Simulation summary

Nb2Zr2Se7Te (#6) / r2SCAN+D3(BJ) / formation energy per atom -1.17 eV/atom